Calculated properties

Q: What does r²SCAN give for Pd4As in P-42_1c, No. 114?
A: The D(E) averaged from about 0.2 eV below to about 0.2 eV above E_F is 0.547 states/eV per atom.

Task: estimate the GGA-PBEsol result for ordered ZnSe0.5Te0.375S0.125 in R3m, No. 160.
Answer: mean atomic volume 24.1 A^3/atom

Q: What does r²SCAN give for Sr2Mn2SnO8 (110) in C2/m, No. 12 (15.5 Å thick layer)?
A: The ionisation energy is 4.69 eV.

Task: estimate the rVV10 result for a neutral Se-on-S antisite (site 2 of 2) in TiSn3S2Se6 in P3m1 (36-atom cell, from the pure elements).
Answer: formation enthalpy 0.27 eV

Q: What does GGA-PBEsol give for the (11-20) surface of IrRh2CoAl4 in R-3m (8.3 Å film)?
A: The surface energy γ is 2.18 J/m^2.

Task: estimate the GGA-PBEsol result for a slab cut parallel to the (0001) plane of Y3Co2 (film thickness ~12 Å).
Answer: D(E) averaged from about 0.2 eV below to about 0.2 eV above E_F 0.733 states/eV per atom

Q: What does GGA-PBEsol give for the (010) surface of Mg6SSe5 in C2/m (5.7 Å film)?
A: The surface energy γ is 0.92 J/m^2.

Q: What does r²SCAN give for Cu8GaSi2 in Immm, No. 71?
A: The D(E) averaged from about 0.4 eV below to about 0.4 eV above E_F is 0.257 states/eV per atom.

Q: What does r²SCAN give for IrRh2Zn in I-4m2, No. 119?
A: The calculated bandgap is 0.00 eV.

Task: estimate the r²SCAN result for Y3GeTe2 in C2/m, No. 12.
Answer: ΔH_f -1.53 eV atom⁻¹

Q: What does MACE-MPA-0 (machine-learned potential) give for substitutional N on the P site (next to 4 Ga) in In2Ga4P5As in R3, No. 146 (site fraction 1/10)?
A: The substitution energy E_sub is 1.49 eV.

Q: What does LDA give for AgCu2 (11-20) in P-3m1, No. 164 (4.0 Å thick layer)?
A: The surface energy γ is 1.94 J/m^2.

Task: estimate the HSE result for K3OBr (100) in P4/mbm, No. 127 (14.5 Å thick layer).
Answer: ionisation energy 2.24 eV

Task: estimate the GGA-PBEsol result for P substituting for O (next to 1 Cd and 3 Zn) in Mg2CdZnO4 in P3m1 (1 in 16).
Answer: substitution energy E_sub 3.88 eV

Q: What does GGA-PBEsol give for Al5NAs4 (010) in Cm, No. 8 (5.8 Å thick layer)?
A: The electron affinity χ is 4.88 eV.

Task: estimate the GGA-PBEsol result for ScPt2Zn (100) in I-4m2, No. 119 (5.7 Å thick layer).
Answer: D(E) averaged from about 0.2 eV below to about 0.2 eV above E_F 0.698 states/eV per atom